Calculated properties

hydroxylated monoclinic HfO2 (-111) facet with 2.3 terminal OH and 2.3 μ-OH groups per nm², Si atom (bonded to 2 H and 2 N, and to O of the surface) of intact adsorbed SiH2(NHtBu)2, coverage = 0.76/nm2 by PBEsol ΔSCF on r²SCAN+rVV10 geometries (remark: its lab check passed, but had no case like this) => Si 2p3/2 BE (vs. E_vac of the adsorbate-free surface, one-point calibration to experiment) 105.74 eV
a-SiO2 (4.1 Si-CH3/nm²), N atom (in a molecule with no bond to the surface; bonded to 2 C) of intact adsorbed 1,2,4-triazole, coverage = 0.69/nm2 by r²SCAN ΔSCF on r²SCAN+rVV10 geometries (remark: not checked against measurements; one small patch, and a learned potential made the glass) => core-level N 1s binding-energy shift (relative to N bonded to 2 C in gaseous triazole) -1.58 eV, initial-state part of the N 1s shift (relative to N bonded to 2 C in gaseous triazole) -0.42 eV, final-state (screening) part of the N 1s shift (relative to N bonded to 2 C in gaseous triazole) -1.16 eV
low-density a-InGaZnO4 model with ρ = 5.24 g·cm⁻³, O atom (bonded to 1 Ga and 2 Zn; 3.82 Å from the defect) at an O vacancy (charge +2; the missing O was bonded to 2 In, 1 Ga and 1 Zn; nearest metals Zn at 1.9 Å, Ga at 2.0 Å, In at 2.3 Å, In at 3.1 Å and In at 3.6 Å) by LAK on r²SCAN geometries (remark: such values missed their lab check; a learned potential made the glass; includes a lasting rearrangement of the glass) => electric quadrupole coupling constant C_Q of the O-17 nucleus 3.81 MHz
amorphous Ga-Zn oxide (Ga:Zn = 1:5), Zn atom (bonded to 4 O; 3.95 Å from the defect) at interstitial H (charge -1; as a hydroxyl; nearest metals Ga at 2.4 Å, Zn at 2.5 Å, Zn at 2.5 Å, Zn at 2.6 Å and Zn at 3.0 Å) by r2SCAN meta-GGA (remark: not checked against measurements; a learned potential made the glass; it may ionize in a larger cell; metals trap two of the electrons, and in HSE06 such forms are almost never as stable as charge +1; includes a lasting rearrangement of the glass; without the cell's charged background, about 0.2 eV higher per unit of positive charge; with the core hole its sign may differ) => ΔEB(Zn 1s, initial state) with respect to the pristine-film Zn average -0.81 eV, initial-state Zn 1s core-level binding energy shift relative to the same atom in the defect-free structure 0.03 eV
Ta(CH3)3Cl2 adsorbed on the nitrogen-terminated (10-11) face of epsilon-phase TaN by RPBE//rev-vdW-DF2 (remark: the same calculation in rev-vdW-DF2 missed its lab check on binding energies; some starts fell apart, so it may be short-lived) => harmonic free energy of adsorption at 10 Pa and 200 °C 0.08 eV, harmonic free energy of adsorption at 10 Pa and 300 °C 0.41 eV, harmonic free energy of adsorption at 10 Pa and 400 °C 0.74 eV
gaseous TeOBr, name: bromooxotellurium by ωB97M-V//ωB97X-D3(BJ) => Te 5p AO contribution to the ionized MO (vertical ionization) 58 %, O 2p AO contribution to the ionized MO (vertical ionization) 30 %, Br 4p AO contribution to the ionized MO (vertical ionization) 10 %, RMS radius of the orbital vacated by vertical ionization 1.8 Å
amorphous 3:1:2 indium-gallium-zinc oxide, In atom (neighbours O at 2.09, 2.17, 2.25 and 2.31 Å; H at 2.09 Å; nearest metal In at 2.94 Å; 1.97 Å from the defect) with the most spin in its sphere at an O vacancy holding one H (charge 0; as H on metal; the missing O was bonded to 3 In and 1 Ga; nearest metals In at 2.0 Å, Ga at 2.1 Å, In at 2.2 Å, In at 2.3 Å and Zn at 3.2 Å) by HSE06 on r²SCAN geometries (remark: a learned potential made the glass; it may ionize in a larger cell; this form is never the stable one in HSE06) => site-projected s spin magnetisation (PAW sphere) 0.088 electrons, p-electron spin moment of the atom within its PAW sphere 0.053 electrons, on-site d spin population (PAW sphere) 0.011 electrons
phosphosilicate glass with one P to eight Si (modelled as Si32P4O74), reaction P-O + H2 → P-H + H-O of one molecule with one P-O bond, at one 1.57 Å bond picked as typical, with the attacked P bonded to 4 O, and the leaving O to 1 P and 1 Si at an angle of 153° to the bond by PBE0-D3(BJ) on r²SCAN+rVV10 geometries (remark: the same calculation in r2SCAN+rVV10 missed its lab check on reaction energies; the glass is a bond-switching model) => energy of the product minus that of the free molecule plus the empty glass 0.32 eV
bare Ru(0001), reaction CoCp(CO)2 → C7H4CoO2* + H* (by C-H scission; CoCp(CO)2 = dicarbonyl(cyclopentadienyl)cobalt), 1.01 nm² cell by rev-vdW-DF2//r²SCAN+rVV10 (remark: r2SCAN+rVV10 missed its lab check on barriers; a lower path may exist) => activation energy Ea referenced to the adsorbed state 0.62 eV, ETS − E(separated reactants) -2.72 eV
an isolated pair of neutral Re and Pt atoms, lowest electronic state found, spin-unrestricted by scalar-relativistic PBE0 (remark: unlike r2SCAN's) => number of spin-up minus spin-down electrons with the atoms 1.3 Å apart 1
Si0.5Ge0.5(100)-(2×1), with one Cl on each dimer atom, etch step (*Si)GeCl3 → *SiCl + GeCl2(g) (GeCl2 leaving; once the site has reacted with 2 Cl2), at a site where one Ge atom starts bonded to Cl at 2.17, Cl at 2.17, Cl at 2.17, Si at 2.52 Å, 1.22 nm² cell by transition-state theory on HSE06-D3(BJ)//r²SCAN+rVV10 with a ωB97M-V cluster correction (remark: r2SCAN+rVV10 missed its lab check on barriers; includes the strain of a crowded layer; one random arrangement of the alloy) => log10 of the rate constant (s⁻¹) from an intermediate at 25 °C 10.4, log10 of the rate constant (s⁻¹) from an intermediate at 250 °C 11.5, log10 of the rate constant (s⁻¹) from an intermediate at 600 °C 12.1
gaseous ScCp2, name: bis(cyclopentadienyl)scandium by binary-encounter-Bethe (BEB) theory on Hartree-Fock orbitals with an ωB97M-V threshold (remark: not checked against measurements; Hartree-Fock's electronic state may differ from DFT's) => total electron-impact ionization cross section at the peak 26.0 Å², electron energy at which the ionization cross section peaks 72 eV
gas-phase ion-pair formation e⁻ + SiCl3(OtBu) → SiCl2(OtBu)⁺ + Cl⁻ + e⁻ by PBE0-D3(BJ)//ωB97X-D3(BJ) (remark: not checked against measurements) => Eth (thermochemical, 0 K) 8.18 eV
Si-terminated bare CoSi2(111) surface (outermost trilayer Si-Co-Si), N atom (bonded to 2 C and Ti, and to Si of the surface; one of 3 alike) of intact adsorbed Ti(NMe2)4, coverage = 0.91/nm2 by r²SCAN ΔSCF on r²SCAN+rVV10 geometries (remark: not checked against measurements) => N 1s core-electron binding energy shift (ΔCEBE) referenced to N attached to 2 C and one Ti in gaseous Ti(N(CH3)2)4 after addition of the work function of the surface without adsorbates 1.33 eV, initial-state part of the N 1s shift (relative to N bonded to 2 C and Ti in gaseous Ti(NMe2)4, after adding the adsorbate-free surface's work function) 3.37 eV, final-state (screening) part of the N 1s shift (relative to N bonded to 2 C and Ti in gaseous Ti(NMe2)4, after adding the adsorbate-free surface's work function) -2.04 eV
β-Si3N4(0001) with 6.0 Cl and 6.0 NH per nm² by PBEsol ΔSCF on r²SCAN+rVV10 geometries (remark: its lab check passed, but had no case like this) => silicon 2p3/2 ionisation energy (interior line, approx. 5 Å below the surface, relative to vacuum, calibrated against a single measured line) 106.73 eV, nitrogen 1s ionisation energy (interior line, approx. 5 Å below the surface, relative to vacuum, calibrated against a single measured line) 402.73 eV
reaction Mo((CH3)3CN)* → Mo(CH3C(CH2)(CH3)N)* + H* on Si-terminated tetragonal MoSi2(112) by harmonic transition-state theory on rev-vdW-DF2 (remark: this method missed its lab check on barriers; the barrier may be too low, as DFT didn't follow the whole path) => log₁₀ of the forward rate constant kf (s⁻¹) at 200 °C 2.8, log₁₀ of the forward rate constant kf (s⁻¹) at 300 °C 4.5, log₁₀ of the forward rate constant kf (s⁻¹) at 400 °C 5.7, log10 of the backward rate constant in site⁻¹ s⁻¹ at 300 °C and unit coverages 3.5